First-principles data

## ZrNi5 (Cmmm), +0.8% uniaxial strain along [010]
EAM (force field) results
lowest q = 0 optical phonon frequency ν_opt (minus sign if imaginary): 129.2 cm⁻¹

## Ag3InSr2 (Cm), under an applied pressure of 3 GPa
r2SCAN results
lowest q = 0 optical phonon frequency ν_opt (minus sign if imaginary): 64.36 cm⁻¹

## As3Ga2In2N (P3m1)
PBEsol results
lowest q = 0 optical phonon frequency ν_opt (minus sign if imaginary): 34.93 cm⁻¹

## Ta2NbNi (P4/mmm)
PBEsol results
lowest q = 0 optical phonon frequency ν_opt (minus sign if imaginary): 92.15 cm⁻¹

## ordered Mg0.8Cd0.2S (I-4m2)
r2SCAN results
lowest q = 0 optical phonon frequency ν_opt (minus sign if imaginary): 56.31 cm⁻¹
direction-averaged lattice contribution to the thermal conductivity at room temperature: 12.09 W/m·K
κ_L perpendicular to c at room temperature: 15.16 W/m·K
lattice thermal conductivity (κ_xx + κ_yy + κ_zz)/3 at room temperature with one isotope per element: 12.59 W/m·K

## CuLaSi (P6_3/mmc)
r2SCAN results
lowest q = 0 optical phonon frequency ν_opt (minus sign if imaginary): 81.00 cm⁻¹

## Al2PSb (Pmc21), -1.2% uniaxial strain along [001]
r2SCAN results
lowest q = 0 optical phonon frequency ν_opt (minus sign if imaginary): 57.32 cm⁻¹

## CCsFO3Sr (P-6m2)
r2SCAN results
lowest q = 0 optical phonon frequency ν_opt (minus sign if imaginary): 91.48 cm⁻¹

## As4Ga3In3Sb2 (P3m1)
r2SCAN results
lowest q = 0 optical phonon frequency ν_opt (minus sign if imaginary): 27.37 cm⁻¹
direction-averaged lattice contribution to the thermal conductivity at room temperature: 10.11 W/m·K
κ_L perpendicular to c at room temperature: 11.47 W/m·K
lattice thermal conductivity (κ_xx + κ_yy + κ_zz)/3 at room temperature with one isotope per element: 10.18 W/m·K

## BiIn4Sb2Se (I-42m), +2% (100) biaxial strain
LDA results
lowest q = 0 optical phonon frequency ν_opt (minus sign if imaginary): 32.66 cm⁻¹

## H2S3SeY2 (Pm), uniaxial strain ε = -0.75% along [010]
PET-OMat-S+D3(BJ) (machine-learned potential) results
lowest q = 0 optical phonon frequency ν_opt (minus sign if imaginary): 48.82 cm⁻¹

## Fe3Ge2Sn (P6/mmm)
HISS results
lowest q = 0 optical phonon frequency ν_opt (minus sign if imaginary): 51.19 cm⁻¹

## Li2Se3Si (Cc)
PET-OMat-S (machine-learned potential) results
lowest q = 0 optical phonon frequency ν_opt (minus sign if imaginary): 57.30 cm⁻¹

## α-OPb, +3% equibiaxial strain in (110), other strain components zero
LDA results
lowest q = 0 optical phonon frequency ν_opt (minus sign if imaginary): 81.10 cm⁻¹

## CdPd5 (Cmmm)
r2SCAN results
lowest q = 0 optical phonon frequency ν_opt (minus sign if imaginary): 107.4 cm⁻¹

## YNi2 (Fd-3m), on the lattice of CmNi2
r2SCAN results
lowest q = 0 optical phonon frequency ν_opt (minus sign if imaginary): 127.2 cm⁻¹

## Cd2HgS4Sn (Pmm2)
HSE06 results
lowest q = 0 optical phonon frequency ν_opt (minus sign if imaginary): 18.69 cm⁻¹

## As3Ga2In2P (P3m1), uniaxial strain ε = +2.4% along [0001]
PBEsol results
lowest q = 0 optical phonon frequency ν_opt (minus sign if imaginary): 38.52 cm⁻¹

## MgLu2SiO6 (R-3)
PET-OMat-S (machine-learned potential) results
lowest q = 0 optical phonon frequency ν_opt (minus sign if imaginary): 95.66 cm⁻¹

## HInS2 (R3m)
PBEsol results
lowest q = 0 optical phonon frequency ν_opt (minus sign if imaginary): 159.0 cm⁻¹
direction-averaged optical dielectric constant: 5.877
static refractive index n(0) averaged over directions: 2.424
n_e − n_o: 0.020

## AlHfIn2 (I-4m2)
r2SCAN results
lowest q = 0 optical phonon frequency ν_opt (minus sign if imaginary): 72.52 cm⁻¹

## GaWZn2 (P4/mmm)
PBEsol results
lowest q = 0 optical phonon frequency ν_opt (minus sign if imaginary): 128.3 cm⁻¹

## ordered Sn0.125Ge0.125Si0.75 (Pmm2), under +1.5% shear between [010] and [001]
SevenNet-0 (machine-learned potential) results
lowest q = 0 optical phonon frequency ν_opt (minus sign if imaginary): 78.84 cm⁻¹

## Sr3GaO (Pm-3m)
HSE06 results
lowest q = 0 optical phonon frequency ν_opt (minus sign if imaginary): 78.25 cm⁻¹